Computed values

a-InGaZnO4 obtained at a quenching rate of 3 K ps⁻¹, Zn atom (bonded to 4 O; 3.70 Å from the defect) at an O vacancy holding two H (charge +2; as one H on metal and a hydroxyl; the missing O was bonded to 3 In and 1 Zn; nearest metals In at 2.1 Å, In at 2.1 Å, In at 2.6 Å, Zn at 2.7 Å and Ga at 3.2 Å) by r²SCAN (remark: such values missed their lab check; a learned potential made the glass) -> QCC C_Q for Zn-67 18.4 MHz, EFG tensor asymmetry 0.68